rev-vdW-DF2//r2SCAN+rVV10 predicts that the reaction O-AlMe2* + H → O-AlMe(CH2)* + H2 (hydrogen abstraction by a radical; following O-H* + AlMe3 → O-AlMe2* + CH4; the grafted Al is bonded to one O and one OH of the surface) on hydroxylated α-cristobalite SiO2(101) with 4.9 single silanols per nm² (lateral cell area of 1.63 nm²) (remark: not checked against measurements) has an energy barrier measured from the adsorbed state of 0.14 eV, a TS energy vs. separated reactants of 0.03 eV, a backward barrier from the adsorbed products of 0.38 eV and an effective energy barrier including the desorption step (largest climb from any state to any later state) of 0.14 eV.
scalar-relativistic r2SCAN gives a neutral Na atom interacting with a neutral Cr atom in vacuum (lowest electronic state found, classical scattering, repulsive part of the potential, vs. center-of-mass energy) (remark: not checked against measurements) a transport cross section at 100 eV of 2.85 Å², a transport cross section at 300 eV of 1.51 Å², a transport cross section at 1000 eV of 0.693 Å² and a transport cross section at 3000 eV of 0.313 Å².
B2GP-PLYP-D3(BJ)//ωB97X-D3(BJ) gives the gas-phase dissociative electron attachment e⁻ + ScMe2(OH) → ScMe2 + OH⁻ (remark: not checked against measurements) a thermochemical threshold at 0 K of 3.85 eV.
HSE06-D3(BJ)//r2SCAN+rVV10 gives the reaction SiH2Cl2(g) → SiH2Cl* + Cl* (dissociative adsorption; the two halves go to facing atoms of two dimer rows) at whichever two nearby dimer atoms give the lowest path (bare Si and bare Si) on clean Si(001)-(2×1) under +3.0% biaxial strain (lateral cell area of 2.51 nm²) (remark: r2SCAN+rVV10 missed its lab check on barriers; a bare dimer is flat rather than buckled in some state; a barrierless path may exist; its electronic state is in doubt; on this stretched face a flat dimer may be lower) a TS energy vs. separated reactants of -0.56 eV and a backward barrier from an intermediate of 1.79 eV.
RPBE on rescaled rev-vdW-DF2 geometries predicts that Ga_Si in NbSi2(10-12) (Si termination, depth 0.4 Å) (remark: the same calculation in rev-vdW-DF2 missed its lab check on pure metals) has a ΔE for host + GaH3(g) → host with Ga in place of one Si + 3/2 H2(g) + Si(s) of -1.03 eV and an energy of segregation from the corresponding site 4.1 Å deep to this site (negative if favorable) of -0.47 eV.
transition-state theory on r2SCAN+rVV10 predicts that the reaction SiHCl3 → SiHCl2* + Cl* (opening one of the surface's Si-Ge bonds) on 2×1 reconstruction of the Si0.5Ge0.5 (100) surface terminated with one chlorine per dimerized atom (1.22 nm² periodic slab, gas held at 10 Pa) (remark: this method missed its lab check on sticking probabilities; a lower path may exist; one random arrangement of the alloy; with estimated vibrations) has a log10 of the forward prefactor in s⁻¹ at 250 °C, with the adsorbed state as the initial state of 11.6 and a log10 of the first-order rate constant for reaction of the adsorbed species, in s⁻¹, at 250 °C of -14.6.
r2SCAN+rVV10//rev-vdW-DF2 gives a (01-11) slab of Ni2Al3 [P-3m1] (outer planes as cut: Ni/Al/Al/Ni at depths of 0.0/0.4/1.4/1.8 Å, axes: 4.0 × 4.0 × 4.9 Å) (remark: not checked against measurements) a work function Φ of 4.72 eV.
optB88-vdW//rev-vdW-DF2 gives the decomposition of surface-bound RuHCl(CO)3 to surface-bound RuCl(CO)3 and hydrogen adatom on Ru(0001) (remark: this method puts whole depositions too far uphill; a ligand is bound by another atom than usual) a reaction energy with each species adsorbed separately of -0.58 eV.
PBE0-D3(BJ)/SMD//B3LYP-D4 predicts that Ge–Ge bond cleavage by water in the Ge cluster model GeH(GeH3)2-GeH3 in the aqueous phase (direct mechanism in pure water, no adduct, 3 extra explicit H2O) (remark: this method missed its lab check; no saddle was found, so a constrained structure stands in for it) has a first-step activation free energy measured from the separated reactants (Ge–O formation with Ge–Ge scission and H transfer, 25 °C) of 179.8 kJ mol⁻¹.
HSE06 on r2SCAN+rVV10 geometries predicts that polar orthorhombic (space group No. 29) Hf0.5Zr0.5O2 co-substituted with La (6.25% of cation sites) and Ti (3.12% of cation sites) plus compensating O-site vacancies (1.56% of O sites) (zero stress, one Zr15Hf14La2TiO63 SQS supercell, coherent switching, oxygen moving across the cation planes, Pbcm pathway) has a calculated VBM–CBM gap (at the transition state) of 4.65 eV.
HSE06 gives the complex formed by an arsenic substitutional on silicon and a silicon-site vacancy in 4H-carborundum (4H polytype, charge -1, spin 1, on the quasi-cubic site of Si and the quasi-cubic site of Si, about C1 symmetry, nucleus: C with 3 Si at 1.83 to 1.85 Å, 3.4 Å from the atom with the most spin) an A(¹³C) principal value (smallest in magnitude) of 33.9 MHz, an A(¹³C) principal value (second largest in magnitude) of 34.8 MHz, a largest-magnitude principal value of the ¹³C hyperfine tensor of 120 MHz and a part of the ¹³C hyperfine constant a_iso due to core-electron spin polarization of -32.7 MHz.
rev-vdW-DF2 gives AlCl2I* → AlClI* + Cl* on the Al-terminated Al3Ta(110) surface a breaking Al-Cl bond distance at the TS of 5.14 Å, an imaginary frequency of the transition state (magnitude, rigid slab) of 15 cm⁻¹, a Bader charge on the adsorbate in the transition state (net) of -1.22 e and a zero-point energy contribution to the forward activation barrier of -0.01 eV.
RPBE predicts that LN (LiNbO3) [R3c] (LiNbO3-type, equibiaxial tensile strain in the (0001) plane, relaxed along the plane normal) has a mean in-plane true stress σ_∥ (biaxial ε = 0.8%) of 1.44 GPa, a mean in-plane true stress σ_∥ (biaxial ε = 2%) of 3.38 GPa and a mean in-plane true stress σ_∥ (biaxial ε = 4%) of 5.77 GPa.
RPBE//rev-vdW-DF2 gives SiF3CH3* → CH3* + SiF3* on Ni/Si-terminated NiSi(111) (remark: the reactant is unbound in this method, so this means little) an E_a from the adsorbed reactant of 1.90 eV.
PBE0-D3(BJ) gives the gas-phase reaction GeMe3(iBu) → GeMe3 + iBu a R(Ge-C_LG) in the reactant, LG = leaving group of 1.965 Å, an overall Wiberg-Mayer bond order between the leaving ligand and the rest of the complex of 0.89, a k_rel (relaxed force constant) of the bond undergoing dissociation of 244 N/m, a Σq_Bader over the atoms of the leaving ligand, reactant state of -0.38 e and a ΔE_elec for dissociation into unrelaxed fragments of 362 kJ mol⁻¹.
r2SCAN on a learned potential's geometries gives an excess carbon atom in a-Ta2N (mean across supercells) (remark: a learned potential made the glass; too high, as those sites weren't relaxed in DFT) a median energy of its other sites above the most stable of 2.72 eV.
B3LYP-D4/C-PCM with no outer waters gives the uncharged aqueous species [ZnCl(OH)(H2O)2] (distorted tetrahedral, singlet) a largest harmonic wavenumber of 3816 cm⁻¹.
scalar-relativistic LDA gives an isolated pair of neutral Si and Ga atoms (lowest electronic state found, head-on collision, by centre-of-mass energy) (remark: not checked against measurements) an apsis of the collision at 1000 eV of 0.4716 Å and an apsis of the collision at 3000 eV of 0.3146 Å.
HSE06 ΔSCF predicts that a Si atom (bonded to 1 H at 1.70 Å and 4 Si at 2.33 to 2.54 Å; bonded to the added H; 6.8 Å into the Si from the interface) at interstitial H (charge -1; 8.2 Å into the Si from the interface) in a stack of SiO2/Si(110) (remark: atoms' shifts narrowly missed their lab check; one small model of the interface; the frozen core made Si's shifts 12% too large in test molecules) has a Si 2p XPS chemical shift from the mean binding energy inside the defect-free silicon of -0.46 eV.
r2SCAN-D4//ωB97X-D3(BJ) predicts that the bimolecular gas-phase insertion step GeH2 + SiH4 → GeH3SiH3 has a ΔH_r(T = 298 K) of -192.7 kJ mol⁻¹.
DD-r2SCAN gives an iridium substitutional on gallium in indium gallium zinc oxide (InGaZnO4) [P2/m] (ordered-cation model, N↑ − N↓ equivalent to 1 μB at q = +1 and 2 μB at q = 0) (remark: a lower electronic state was found; from an extrapolated curve; such barriers missed their lab check, and real ones can be far lower) a classical e⁻ capture barrier (CCD curve crossing, q_initial = +1) of 0.01 eV.
HSE06-D3(BJ)//r2SCAN+rVV10 gives the reaction HfCl4 → HfCl3* + Cl* (with one of the surface's OH pulled off it and onto the Hf) on Cu2O(100) with 5.6 bridging OH per nm² (a model of copper's native oxide) (1.43 nm² cell) (remark: not checked against measurements) a ΔE_rxn (separated reactants → adsorbed products) of -2.18 eV.
RPBE-D3//r2SCAN+rVV10 predicts that ZnMe2 adsorbed on hydroxylated monoclinic HfO2(-111), with 2.3 terminal OH and 2.3 bridging OH per nm² (coverage 0.76 per nm², intact) (remark: not checked against measurements) has an E_ads (negative for stable adsorption) of -0.65 eV.
LAK on r2SCAN geometries gives InAs (F-43m) with 6.25% of the In atoms replaced by Y (1.1×10²¹ cm⁻³) (periodic impurity array (q = 0), undoped r2SCAN+rVV10 latt. params., w/o SOC) (remark: not checked against measurements) a doped-to-undoped conduction band velocity ratio at the filling level for one electron per dopant, corrected for supercell band folding of 1, a spectral weight of the unfolded conduction band at the level corresponding to one electron per dopant of 81 %, a relative Y weight in conduction-band states at the one-electron-per-dopant filling level of 5.6 % and a contribution of the replaced host atom to the conduction band before doping, at the Fermi level for one electron per dopant of 3.3 %.